Calculated properties

formula, symmetry, case, method, remark, result
sinoite (disilicon dinitride oxide), -, "Al at the Si position, ground-state configuration in each charge state", HSEsol, the supercell may bias an open shell's anisotropy; not checked against measurements, "rate of change of formation energy with (001) in-plane biaxial tensile strain at charge 0 -85 meV/%; formation energy change per unit tensile strain under [100] uniaxial stress, defect charge 0 -47 meV/%"
titanium disilicide (TiSi2), "Fddd, orthorhombic", "Pt at the Ti position, a shortest, b intermediate, c longest", RPBE, not checked against measurements, "formation energy above that of the most favorable Pt site, at the Ti-rich extreme where the formation energy of a native defect falls to zero 1.34 eV; formation energy above that of the most favorable Pt site, at the Si-rich extreme where the formation energy of a native defect falls to zero 0.00 eV; ΔEf relative to the most stable Pt site (midpoint chemical potentials) 0.00 eV"
tetragonal (P4mm) BaTiO3(001) sandwiched between short-circuited Cr(001) electrodes, -, "16 cation planes thick, ending in TiO2 below and BaO above, bcc Cr strained to fit the film, single domain, polarized away from the top interface", RPBE on r2SCAN+rVV10 geometries, "the same calculation in HSE06 missed its lab check; an interface reacted; carriers spilled into the film in r2SCAN+rVV10, so barriers and fields reflect a pinned band edge, not the interface", Φn (P pointing away from the interface) -0.45 eV; EC − EF at the interface that the polarisation points towards -0.01 eV; p-type SBH (polarization away from the interface) 2.36 eV; hole SBH at the interface on the head side of the polarization vector 1.92 eV
"initially bare NiSi(010), in the setting Pnma, whose b is the shortest axis, after adsorbing 0.9 F per nm²", -, 1.13 nm² cell, r2SCAN+rVV10, "a rebuilt layer, which a real surface needn't reach; the starting surface has a lower form", mean Bader charge of added F bonded to 1 Si -0.89 e; mean F-Si bond distance for added F coordinated to 1 Si 1.609 angstrom
4H-carborundum, -, "Al at the C position, 2b site, CN = 4 (Si), d_avg = 1.88 Å", r²SCAN, a lower state may be missing; the spin is unsure; this charge state isn't settled, μ_Al in the PAW sphere at defect charge state q = +3 0.07 μ_B; μ_Al in the PAW sphere at defect charge state q = +1 0.21 μ_B
"Al-terminated C15 Al2Sc(111) with a flat, clean surface", -, "cleaved so that the top layer lies 1.64 Å above the next layer, (Sc), 1×1 cell", r2SCAN + Boltzmann transport, this method missed its lab check on pure metals, "diffusivity of surface scattering, 1 - p (0 if perfectly specular) 0.507; surface-scattering contribution to the resistivity–thickness product per surface, thick-film limit 13.37 μΩ cm nm; degree of diffuse electron scattering 1 - p without relaxation (0 when purely specular) 0.503; thickness-normalized surface resistivity contribution, Δρ·t per surface, thick film, hypothetical perfectly diffuse surface 26.39 μΩ cm nm"
B on a Si site at the Σ5 (310)[001] symmetric tilt grain boundary of CaF2-type CoSi2, -, "solute swapped for a Si atom 2.5 Å from the plane of the boundary, one per 0.89 nm² of boundary area", r²SCAN, not checked against measurements, impurity segregation energy with respect to a substitutional lattice site in bulk CoSi2 (negative if bound) -0.77 eV
a 2-atom Zn cluster on monolayer WSe2, -, "lowest form found, unreacted with the surface", r2SCAN+rVV10, this method missed its lab check, per-atom dissociation energy of the supported cluster into isolated adatoms 0.10 eV; energy required to detach a single atom from the cluster onto the bare surface as an isolated adatom 0.20 eV; energy per metal atom referenced to the bulk phase of the metal 1.40 eV; binding energy per atom relative to free atoms (positive = bound) 0.28 eV
NbCl5 + SiH2Cl2 → NbHCl4 + SiHCl3 (gas-phase ligand exchange), -, -, r2SCAN-D4//ωB97X-D3(BJ), not checked against measurements, enthalpic barrier at 298 K from infinitely separated reactants along the singlet reaction path 61.2 kJ mol⁻¹
rutile-phase TiO2 containing 1 Al and 1 Ta in place of Ti atoms per 8 formula units, -, "most energetically favorable configuration examined, (001) film with 0% biaxial misfit strain, symmetry Cm, ideal rutile parent-cell axes a ≤ b, constant-strain monodomain response at 0 K", DFT-LDA, "the same calculation in r2SCAN+rVV10 missed its lab check; the cell is polar, so this may be a frozen ferroelectric's response; undoped rutile TiO2 comes out much too soft", relative permittivity normal to the film between −1 and +1 MV/cm 92.3; out-of-plane induced polarization at 1 MV/cm (stiffer sense) 8.08 μC/cm²; energy density ∫E dP on charging to 1 MV/cm in the stiffer of the two out-of-plane directions 4.03 J/cm³
the fifth transition state in the aqueous oxidation of the Ge-Si bond of Ge(SiH3)(OH)2-SiH3 (a cluster model of SiGe) by H2O2 with HF, -, "3 further explicit waters, etchant at 1 mol/L, its parts already together, multistep oxidation; at this point: Ge-O forms and O-O breaks", B3LYP-D4/C-PCM, -, distance between the central Ge and the leaving Si 4.968 angstrom; magnitude of the imaginary wavenumber 466 1/cm; incipient Ge–O bond length 2.523 angstrom; ∠(incoming group···central atom–leaving group) 29 deg
adsorbate-free Si0.5Ge0.5(001)-(2×1), -, "reaction SiH4(g) → SiH3* + H* (dissociative adsorption) at the two atoms of one dimer (bare Si and bare Si), 2.46 nm² supercell", rev-vdW-DF2//r2SCAN+rVV10, r2SCAN+rVV10 missed its lab check on barriers; one random arrangement of the alloy, "ΔE‡ (from the adsorbed state) 0.48 eV; ETS − E(separated reactants) 0.04 eV; backward reaction barrier 1.96 eV; overall reaction barrier, maximum energy rise from any state to a subsequent state 0.48 eV"
gas-phase reaction V(NHtBu)4 → V(NHtBu)3 + NHtBu, -, -, a collision-limit estimate on PBE0-D3(BJ), not checked against measurements, log10 of the upper-bound first-order rate constant (s⁻¹) in the high-pressure limit at 200 °C -11.3; log10 of the upper-bound first-order rate constant (s⁻¹) in the high-pressure limit at 300 °C -5.7; log10 of the upper-bound first-order rate constant (s⁻¹) in the high-pressure limit at 400 °C -1.7
gas-phase dissociative electron attachment e⁻ + HfCl3(NEtMe) → HfCl2(NEtMe)⁻ + Cl, -, -, ωB97M-V//ωB97X-D3(BJ), not checked against measurements, "Eth (thermochemical, 0 K) 4.51 eV"
Mo(N(CH3)2)2 adsorbed on Si-terminated tetragonal MoSi2(112) precovered with 14.5 Si per nm², -, supercell area of 1.65 nm², r2SCAN+rVV10//rev-vdW-DF2, the same calculation in rev-vdW-DF2 missed its lab check on clean surfaces; the surface itself rearranges; the search may have missed a lower arrangement of the layer, "formation energy (reference phases: Mo(s), CH4(g), NH3(g), H2(g)) 3.25 eV"
Si–N bond rupture upon HCl attack on the silicon nitride model compound Si(NHSiH3)2F-NHSiH3 in aqueous media, -, "3 additional explicit water molecules, 1 M preassociated etchant, alternative associative pathway, not the lowest path found", PBE0-D3(BJ)/SMD//B3LYP-D4, this method missed its lab check; ωB97M-V's Si-N barriers are far below those from measured etch rates, "overall free-energy barrier ΔG‡ (25 °C, largest climb from the reactants or any earlier minimum) 57.4 kJ mol⁻¹"
H2PO4⁻ attack on an Al(OH)2(H2O)-OAl(OH)2(H2O) cluster representing Al2O3 with Al–O bond rupture in aqueous medium, -, "pathway with the entering group first bound to the metal, at 1 M etchant with 3 more explicit waters", LC-ωPBE-D3(BJ)/SMD//B3LYP-D4, "this method missed its lab check; includes the metal's uptake of water; the metal may hold too few waters; forms with a further bridge, which can be much lower, were left out", "Gibbs free energy of association of the separated reactants into the reactant complex at 25 °C -18.4 kJ mol⁻¹; Gibbs free energy of the first transition state (Al-O bond formation) relative to the separated reactants at 25 °C -3.9 kJ mol⁻¹; ΔG of the intermediate vs. separated reactants (bond intact, new ligand other than H2O on the metal, 25 °C) -49.5 kJ mol⁻¹; Gibbs free energy of TS2 (Al–O bond cleavage) relative to the separated reactants at 25 °C -8.8 kJ mol⁻¹; relative Gibbs energy of the post-reaction complex (25 °C, separated reactants as zero) -34.6 kJ mol⁻¹"
Mg + Ba system (two neutral atoms in free space), -, "lowest state found, head-on (180° c.m. scattering), c.m. energies", scalar-relativistic LDA, not checked against measurements, internuclear separation at closest approach for E = 1000 eV 0.539 angstrom; internuclear separation at closest approach for E = 3000 eV 0.3615 angstrom
"e + Nb(SH) → Nb+ + SH- + e (ion-pair production, gas phase)", -, -, CCSD(T)//ωB97X-D3(BJ), not checked against measurements; an atom's spin-orbit lowering may be too small, "Eth (thermochemical, 0 K) 8.08 eV"
added boron atom in amorphous Ta2N, -, "in one cell, at the most stable site, with nearby atoms Ta 2.24, Ta 2.25, Ta 2.27, Ta 2.42, Ta 2.43, Ta 2.51, Ta 2.78 Å away, without zero-point energy", r²SCAN, not checked against measurements; a learned potential made the glass, "solution energy at the most stable site (per atom, from α-rhombohedral B) -1.74 eV"
silyl-transfer reaction Al(CH3)2Cl + SiHCl3 → Al(SiCl3)(CH3)Cl + CH4 in the gas phase, -, -, CCSD(T)//ωB97X-D3(BJ), not checked against measurements, enthalpy of reaction at 298 K -1.3 kJ mol⁻¹
pristine RuAl(110), -, "C atom (bonded to N and 3 C) of intact adsorbed tBuNH2, adsorbed at an areal density of 1.00/nm²", RPBE ΔSCF on r2SCAN+rVV10 geometries, not checked against measurements; the hole is probably overscreened in this small cell, "core-level C 1s binding-energy shift (relative to C bonded to N and 3 C in gaseous tBuNH2, after adding the adsorbate-free surface's work function) -0.30 eV"
atomic H adsorbed on clean Au(111), -, areal density of adsorbates: 0.86 nm⁻², rev-vdW-DF2, the real surface's reconstruction is left out, shortest bond from adsorbate H to surface Au 1.88 angstrom
(001)-oriented polar orthorhombic Hf0.5Zr0.5O2 (space group Pca2_1) between short-circuited (110)-oriented molybdenum electrodes, -, "8 cation planes thick, ordered alloy, bcc Mo strained to fit the film, abrupt single-domain model, polarization counted from cubic fluorite, with 1 O added for each outermost cation at its top interface, polarized toward the top interface", RPBE on r2SCAN+rVV10 geometries, not checked against measurements, "E⊥ in the film (normal to the film plane, negative if opposing P) 0.0 MV/cm"
Si dangling bond (backed by two N and one O) with added H near the interface of Si2N2O on Si(001), -, "within non-crystalline Si2N2O, 3.5 Å from interface no. 1", HISS, one site in one model; a lower structure may be missing; not checked against measurements, "Eb(H) at constant q = 0 (vs. free H atom, Eb > 0 means bound) 4.16 eV; binding energy referenced to a single H atom in vacuum (p-type limit with EF at the Si VBM, positive for exothermic binding) 4.16 eV; BE relative to gas-phase atomic H (EF = (EC + EV)/2 of Si, positive = favorable binding) 4.16 eV; hydrogen binding energy referenced to the free atom for a Fermi level at the silicon conduction band edge (positive when bound) 4.16 eV"
rhombohedral germanium(II) telluride, -, Mn at an interstitial site, HSE, a lower state may be missing; a further charge may be stable; this method missed its lab check, maximum stable charge state 2 e; lowest stable charge state 0.00 e
polar orthorhombic (space group No. 29) ZrO2 co-substituted with Y (6.25% of cation sites) and Ge (3.12% of cation sites) plus compensating O-site vacancies (1.56% of O sites), -, "no applied stress, random alloy modelled by one Zr29Y2GeO63 SQS, single-domain, axis convention: 1 the longest axis, 3 parallel to P on the fluorite-referenced branch", r2SCAN+rVV10, not checked against measurements, piezoelectric tensor element e31 -0.93 C/m²; piezoelectric tensor element e32 -1.58 C/m²; piezoelectric tensor element e15 0.01 C/m²; piezoelectric tensor element e24 0.79 C/m²
missing O atom at the (100) 180° domain wall of ferroelectric orthorhombic HfO2 (space group Pca2₁), -, "defect of charge 0 at the 3-coordinated O site (0.25, 0.75, 0.25) in paraelectric parent coordinates, one per 51 Å² of wall, tetragonal pattern unreversed, polar layers unshifted, oxygen staying within its cation tetrahedron as the wall advances", PBEsol on r2SCAN+rVV10 geometries, not checked against measurements; depends on the cell's width, "barrier to domain-wall motion in the defect-free reference, same wall area 0.321 eV"
Y-doped polar orthorhombic Hf0.5Zr0.5O2 (Pca2₁) with Y on 6.25% of cation sites and charge-compensating vacancies on 1.56% of O sites, -, "(001) epitaxial film, -1% biaxial strain, alloy modeled by one Hf15Zr15Y2O63 SQS", r2SCAN+rVV10, -, effective number of nearest neighbors of Y 6.4; mean bond length at Y sites 2.248 angstrom; effective number of nearest neighbors of Hf 6.7; mean bond length at Hf sites 2.124 angstrom; effective number of nearest neighbors of Zr 6.6; mean bond length at Zr sites 2.134 angstrom
a-SiO2 with an OH site density of 4.1 sites/nm², -, "reaction WF6 → WF5* + F* at a full inhibitor layer of acetic acid (bound by AcOH + OH* → C2H3O2* + H2O; 3.4 per nm²), surface cell area 1.45 nm²", ωB97M-V//r2SCAN+rVV10, not checked against measurements; one patch of a glass that a learned potential made; the slab has a lower form, "energy of the transition state with respect to the separated reactants 0.63 eV; barrier height measured from the adsorbed state 1.06 eV; change in transition-state energy due to the inhibitor (inhibited − uninhibited, most favorable site on each) 0.30 eV"
indium gallium zinc oxide (InGaZnO4), "P2/m, monoclinic", "S at the O position, ordered cation arrangement, at the O site with 2 Ga and 2 Zn nearest neighbours, mean distance 2.03 Å, net magnetization 0 μB in charge state +2 and 1 μB in charge state +1, metastable structure in charge state +2", r²SCAN, one charge is never the lowest (negative U); one charge would lose its carrier to a band; one vibration describes it poorly; from an extrapolated curve; such values missed their lab check, "Huang–Rhys factor for lattice relaxation after the charge-state change +1 → +2, evaluated in charge state +2 20; Huang–Rhys factor for lattice relaxation after the charge-state change +2 → +1, evaluated in charge state +1 140"
ZrPd2, "I4/mmm, tetragonal", geometry optimized at the r²SCAN level, HSE06 + Boltzmann transport with a constant relaxation time, the same calculation in r2SCAN missed its lab check on Hall coefficients for a constant mean free path; the lattice has imaginary phonons at 295 K in one or more functionals; the mean Hall coefficient's sign depends on the scattering that is assumed; so anisotropic that a polycrystal's value can lie far from the mean, "295 K ordinary Hall coeff. (low field, B along a, − for electrons, + for holes) -6.00 ×10⁻¹⁰ m³/C; low-field ordinary Hall coefficient RH at 295 K for B ∥ c 0.865 ×10⁻¹⁰ m³/C; 295 K ordinary Hall coeff. (low field, avg. over directions, − for electrons, + for holes) -3.71 ×10⁻¹⁰ m³/C"